{"compound": "molybdenum(IV) telluride", "space_group": "P-6m2", "system": "2D sheet, layer count 4", "method": "GGA-PBEsol", "remark": "doubtful", "mean electron effective mass [m_e]": 0.54}
{"compound": "F8 Ge2 Sn1", "space_group": "C2/m", "system": "2D sheet, layer count 3", "method": "rVV10", "mean electron effective mass [m_e]": 0.98}
{"compound": "GaAl4P2As3", "space_group": "I-4m2", "method": "r2SCAN+rVV10", "remark": "doubtful", "mean electron effective mass [m_e]": 0.33}
{"compound": "Ag3 K2 Li1 O8 V2", "space_group": "P-4", "method": "r²SCAN", "remark": "doubtful: it relaxed to a cell whose proportions differ from the given one's by over 8%", "mean electron effective mass [m_e]": 0.96}
{"compound": "Cr1 Ga1 Se3", "space_group": "P2₁/m", "method": "HISS", "mean electron effective mass [m_e]": 1.20}
{"compound": "palladium(II) selenite", "space_group": "C2/m", "system": "2D sheet, 1L", "method": "HSE", "mean electron effective mass [m_e]": 0.72}
{"compound": "Al1 As1 B2 P2", "space_group": "I-4m2", "method": "PBEsol+D3(BJ)", "remark": "doubtful", "mean electron effective mass [m_e]": 0.38}
{"compound": "In1 Si1 Te3", "space_group": "P-31m", "system": "2D sheet, layer count 3", "method": "GAM", "mean electron effective mass [m_e]": 0.29}
{"compound": "CsBrF6", "space_group": "R-3", "method": "LDA", "mean electron effective mass [m_e]": 2.47}
{"compound": "Al1 N1 O2 Zn2", "space_group": "Cmc2₁", "method": "r²SCAN", "mean electron effective mass [m_e]": 0.27}
{"compound": "Ge2 P3 Sb1 Zn2", "space_group": "C2", "method": "HSE", "mean electron effective mass [m_e]": 0.15}
{"compound": "digallium pentatelluride", "space_group": "C2/m", "method": "rVV10", "mean electron effective mass [m_e]": 0.40}
{"compound": "Ga4 In1 P5", "space_group": "R3m", "method": "GGA-PBEsol", "mean electron effective mass [m_e]": 0.14}
{"compound": "Mo2 S3 Te1", "space_group": "C2/m", "system": "2D sheet, layer count 3", "method": "rVV10", "remark": "doubtful", "mean electron effective mass [m_e]": 0.68}
{"compound": "As4 Mg2 Si1 Sn1", "space_group": "I-4", "method": "GGA-PBEsol", "mean electron effective mass [m_e]": 0.10}
{"compound": "Al2 In1 P2 Sb1", "space_group": "I-4m2", "method": "mBEEF", "mean electron effective mass [m_e]": 0.26}
{"compound": "In1 S3 Sc1", "space_group": "P2₁/m", "system": "2D sheet, 1L", "method": "HSEsol", "mean electron effective mass [m_e]": 0.63}
{"compound": "WTe2", "space_group": "P-6m2", "method": "HISS", "remark": "doubtful", "mean electron effective mass [m_e]": 0.40}
{"compound": "Hg3 Pb3 S1 Se1 Te4", "space_group": "Cm", "method": "GGA-PBEsol", "remark": "doubtful", "mean electron effective mass [m_e]": 0.35}
{"compound": "As2 B4 P1 Sb1", "space_group": "R3m", "method": "r2SCAN+rVV10", "mean electron effective mass [m_e]": 0.30}
{"compound": "Zn2Sn2PSb3", "space_group": "C2", "method": "r²SCAN", "remark": "doubtful", "mean electron effective mass [m_e]": 0.03}
{"compound": "Ge1 Mg4 N8 Si1 Ti2", "space_group": "Pm", "method": "AM05", "mean electron effective mass [m_e]": 1.13}
{"compound": "Ga1 Ir1 Ti1 Zn1", "space_group": "F-43m", "method": "r²SCAN", "mean electron effective mass [m_e]": 1.62}
{"compound": "Mg2SeTe", "space_group": "P4/mmm", "method": "r2SCAN+SOC", "mean electron effective mass [m_e]": 0.26}
{"compound": "O8 P2 Zn3", "space_group": "P-1", "method": "vdW-DF-cx", "mean electron effective mass [m_e]": 0.43}
{"compound": "Cd4 Mg1 S3 Te2", "space_group": "I-4m2", "method": "TM", "mean electron effective mass [m_e]": 0.14}
{"compound": "Al5 P1 Sb4", "space_group": "I-4", "method": "r²SCAN", "remark": "doubtful", "mean electron effective mass [m_e]": 0.34}
{"compound": "Ba1 Hf2 O6 Pb1", "space_group": "Fm-3m", "method": "r²SCAN", "mean electron effective mass [m_e]": 0.38}
{"compound": "InGa5TeSeS4", "space_group": "Cm", "method": "r2SCAN+D3(BJ)", "remark": "doubtful", "mean electron effective mass [m_e]": 0.40}
{"compound": "Ag2 Al6 As3 P1 Te4", "space_group": "Fmm2", "method": "GGA-PBEsol", "mean electron effective mass [m_e]": 0.38}
{"compound": "F1 Ga1 S1", "space_group": "Pnnm", "system": "2D sheet, layer count 2", "method": "HISS", "mean electron effective mass [m_e]": 0.33}
{"compound": "wurtzite aluminium arsenide", "space_group": "P6₃mc", "method": "HSE", "mean electron effective mass [m_e]": 0.30, "observed": "AlAs (zincblende, F-43m): electron mass 0.35 m_e (X minimum)"}